First-principles data

Task: estimate the DD-r²SCAN result for the N–vacancy complex (N_{O}–Vac_{Al}) in rhombohedral lanthanum aluminum oxide (R-3c, #167) (lowest-energy configuration for each charge state) (remark: not checked against measurements).
Answer: (2+/+) double donor level above the valence band 2.02 eV